Calculated properties

Compound & System & Method & Remark & Harmonic wave number of the lowest-energy mode in the band [cm⁻¹] & Highest harmonic frequency in the band [cm⁻¹] \\
\hline
low-cristobalite SiO2(101) (single-silanol coverage: 4.9 nm⁻²) & band of the bend of CH bonded to two C and Ru (mixed with the C-C stretch of CH bonded to two C and Ru; the highest in wavenumber of 5 such; 2 modes per cell) at the reacting site before the step O-Ru(C5H5)* + H2O + H2O → O-Ru(OH)* + CpH + H2O (earlier: RuCp2 binds at O-H and loses Cp as CpH), cell area 1.6 nm² & r²SCAN+rVV10 & such values missed their lab check in r2SCAN+rVV10 & 1407 & 1427 \\